1. Ir3Pt (R-3m), (11-20) surface, 8.2 Å film: TM density of states within about 0.2 eV of the Fermi level 1.254 states/eV per atom
2. MgLaPdSi2 (I-4m2, #119), (100)-oriented surface, 6.3 Å thick: r2SCAN meta-GGA density of states within about 0.2 eV of the Fermi level 0.637 states/eV per atom
3. La2Ni3Si2 (C2/m, #12): SCAN+rVV10 density of states within about 0.2 eV of the Fermi level 0.682 states/eV per atom
4. HfTa3WC5 (I4mm, #107), (110)-oriented surface, 4.5 Å thick: r2SCAN meta-GGA (remark: doubtful) density of states within about 0.2 eV of the Fermi level 0.421 states/eV per atom